harmonic transition-state theory on r2SCAN+rVV10//rev-vdW-DF2 predicts that the surface reaction CH3OH_ads → CH2OH_ads + H_ads on Mo(110) with 10.7 × 10¹⁴ cm⁻² of preadsorbed F (periodic surface cell of 1.12 square nanometres) (remark: the same calculation in rev-vdW-DF2 missed its lab check on clean surfaces' barriers; the layer rearranges into a lower form than its reference; the layer has a lower arrangement that the search missed; the barrier may be too high, as the path starts above the reactants' lowest state; counts from the reactant's rearranged layer; the top may be too high, as its layer is in a higher form than the reactant's) has a log10 of the rate constant of the forward reaction in s⁻¹ at 200 °C of 2.3, a log10 of the rate constant of the forward reaction in s⁻¹ at 300 °C of 4.1 and a log10 of the rate constant of the forward reaction in s⁻¹ at 400 °C of 5.4. harmonic transition-state theory on optB88-vdW//rev-vdW-DF2 gives the reaction CH3C(CH2)CHC(CH3)CH2O* → dmpd* + O* on Ru(0001) (dmpd: 2,4-dimethylpentadienyl) (remark: the same calculation in rev-vdW-DF2 missed its lab check on barriers) a log10 of the rate constant of the forward reaction in s⁻¹ at 200 °C of 7.0, a log10 of the rate constant of the forward reaction in s⁻¹ at 300 °C of 8.2, a log10 of the rate constant of the forward reaction in s⁻¹ at 400 °C of 9.1 and a log10 of the reverse reaction rate per site in s⁻¹ at unit coverages and 300 °C of -2.2.